Calculated properties

aqueous [RuF2(OH)2(H2O)2]⁻, octahedral, doublet
functional: B3LYP-D4/C-PCM with no outer waters
Ru–F bond length: 2.014 Å
bond length R(Ru–OH): 2.017 Å
Ru–O distance to the aqua ligand: 2.124 Å